V_C near the interface of Al2O3 on the 4H polytype of SiC, (0001) face, C-terminated (000-1) 4H-SiC/Al2O3 interface 2, site 5.9 Å from it on the 4H-SiC side, bonded to 4 Si | r2SCAN (remark: one site in one model; the same calculation in HSE06 missed its lab check) | defect effective U parameter centered on charge state +1 0.24 eV | defect effective U parameter centered on charge state 0 0.96 eV | defect effective U parameter centered on charge state -1 0.04 eV
O_i near the a-Hf0.5Zr0.5O2/a-SiO2 interface, distance to interface 1 = 1.2 Å, in a-Hf0.5Zr0.5O2, CN(Zr) = 3 at q = +1, CN(Zr) = 3 at q = -2 | r2SCAN (remark: one site in one model; includes a wider rearrangement of the stack; the defect moves or rebonds away from this site; not converged with the cell's size; the same calculation in HSE06 missed its lab check) | defect effective U parameter centered on charge state -1 -0.16 eV
C on Si's site near the interface of nitrided SiO2 on the polar faces of 4H-SiC, 1.1 Å into the 4H-SiC from interface 2, the C face, (000-1), of 4H-SiC against nitrided SiO2, at a site bonded to 2 C + 2 N | r2SCAN (remark: one site in one model; includes a wider rearrangement of the stack; the same calculation in HSE06 missed its lab check) | defect effective U parameter centered on charge state -1 0.85 eV
a Ge vacancy near the interface of GeO2 on Ge(001), 7.9 Å into the Ge from interface 1, at a site bonded to 4 Ge | HSE06 (remark: one site in one model; not converged with the cell's size; this method missed its lab check) | defect effective U parameter centered on charge state 0 0.40 eV | defect effective U parameter centered on charge state -1 0.13 eV | defect effective U parameter centered on charge state -2 0.51 eV
interstitial O near the interface of HfO2/SiO2 on Si(001), 0.6 Å into Si, measured from interface 1, the upper (001) Si face in contact with SiO2, 2 Si bonds (q = 0), 2 Si bonds (q = -2) | HISS (remark: one site in one model; its rebonding leaves an atom further out short of a bond; the defect moves or rebonds away from this site; not converged with the cell's size; its depth differs with its charge; the same calculation in HSE06 missed its lab check) | defect effective U parameter centered on charge state -1 -2.52 eV
Ge_Hf defect near the interface between amorphous HfO2 and the amorphous SiO2 beneath it, d = 0.1 Å from interface 2 into a-HfO2, local coordination 7 × O | HISS (remark: one site in one model; not converged with the cell's size; the same calculation in HSE06 missed its lab check) | defect effective U parameter centered on charge state 0 3.91 eV